ZnGa2Ge3Te2 (C2, monoclinic) by DFT (r2SCAN) → density 5.34 g cm⁻³, E_compound − E_competing phases 125 meV/atom, cohesion energy 3.05 eV/atom
ferberite (FeWO4) by r2SCAN+U → density 7.46 g cm⁻³, E_compound − E_competing phases -78 meV/atom [experiment: density 7.5 g/cm³]
KHf2N3 (Cmcm, orthorhombic) by DFT (r2SCAN) → density 7.76 g cm⁻³, E_compound − E_competing phases 149 meV/atom, cohesion energy 6.12 eV/atom
Ti6Co7Ga16 (I4/mmm) by DFT (r2SCAN) → density 7.52 g cm⁻³, E_compound − E_competing phases 67 meV/atom, cohesion energy 4.02 eV/atom, DOS(E_F) 0.50 per eV per atom
CaGa4 (I4/mmm, tetragonal) by r2SCAN+rVV10 → density 5.41 g cm⁻³, E_compound − E_competing phases -28 meV/atom, cohesion energy 3.30 eV/atom, DOS(E_F) 0.15 per eV per atom
GdPdCu4 (F-43m) by DFT (r2SCAN) → density 9.87 g cm⁻³, E_compound − E_competing phases -21 meV/atom, cohesion energy 4.27 eV/atom, DOS(E_F) 0.48 per eV per atom
Sc3TiN4 (Cmmm) by DFT (r2SCAN) → density 4.59 g cm⁻³, E_compound − E_competing phases 3 meV/atom, cohesion energy 6.61 eV/atom, DOS(E_F) 0.18 per eV per atom
Ca4Sb2O9 (P-3c1) by DFT (r2SCAN) → density 4.46 g cm⁻³, E_compound − E_competing phases 17 meV/atom, cohesion energy 5.17 eV/atom
ScSbS3 (P2_1/m, monoclinic) by r2SCAN+rVV10 → density 3.76 g cm⁻³, E_compound − E_competing phases 48 meV/atom, cohesion energy 4.45 eV/atom
Ba2NiRh (R3m, rhombohedral) by DFT (r2SCAN) → density 5.31 g cm⁻³, E_compound − E_competing phases -8 meV/atom, cohesion energy 3.72 eV/atom, DOS(E_F) 0.33 per eV per atom
forsterite (Mg2SiO4) (Pnma, orthorhombic), no spin by r2SCAN+rVV10 → density 3.28 g cm⁻³, cohesion energy 5.95 eV/atom [experiment: Mg2SiO4 (forsterite (olivine type), Pnma): density 3.2136 g/cm³ (298 K, X-ray density, X-ray diffraction)]
Ba3Ti3O8 (P4/mmm) by DFT (r2SCAN) → density 5.85 g cm⁻³, cohesion energy 6.31 eV/atom
AgCoS2 (R-3m, rhombohedral) by DFT (r2SCAN) → density 5.59 g cm⁻³, cohesion energy 3.78 eV/atom
Nb2Sb4O11 (P-1, triclinic) by DFT (r2SCAN) → density 5.56 g cm⁻³, E_compound − E_competing phases 42 meV/atom, cohesion energy 5.19 eV/atom
Ti36H (P-3m1), no spin by r2SCAN+rVV10 → density 4.62 g cm⁻³, cohesion energy 4.84 eV/atom, DOS(E_F) 0.837 per eV per atom
Sb4(PO4)3(SO4) (Cm) by vdW-DF-cx → density 4.18 g cm⁻³, E_compound − E_competing phases 78 meV/atom
Ruddlesden-Popper Sr3Mo2O7 by DFT (r2SCAN) → density 5.79 g cm⁻³, E_compound − E_competing phases 0 meV/atom, cohesion energy 5.75 eV/atom, DOS(E_F) 0.35 per eV per atom
Sr6Y2Al4O15 (C2, monoclinic) by DFT (r2SCAN) → density 4.50 g cm⁻³, E_compound − E_competing phases -9 meV/atom, cohesion energy 6.16 eV/atom
AgCuZnGeTe4 (I-4, tetragonal) by DFT (r2SCAN) → density 5.90 g cm⁻³, E_compound − E_competing phases 24 meV/atom, cohesion energy 2.86 eV/atom
Zr2CBi (P6_3/mmc, hexagonal) by DFT (r2SCAN) → density 8.90 g cm⁻³, E_compound − E_competing phases 1 meV/atom, cohesion energy 6.08 eV/atom, DOS(E_F) 0.45 per eV per atom
LaVO4 (P21/c) by r2SCAN+rVV10 → density 5.11 g cm⁻³, E_compound − E_competing phases -167 meV/atom, cohesion energy 6.73 eV/atom
MgAuZn2 (Cmcm, orthorhombic) by DFT (r2SCAN) → density 8.41 g cm⁻³, E_compound − E_competing phases 41 meV/atom, cohesion energy 2.29 eV/atom, DOS(E_F) 0.30 per eV per atom
Sr4CaO5 (C2/m, monoclinic) by DFT (r2SCAN) → density 4.74 g cm⁻³, E_compound − E_competing phases 19 meV/atom, cohesion energy 5.35 eV/atom
Rh5Ga2Al (Pbam, orthorhombic) by DFT (r2SCAN) → density 10.36 g cm⁻³, E_compound − E_competing phases 15 meV/atom, cohesion energy 5.18 eV/atom, DOS(E_F) 0.57 per eV per atom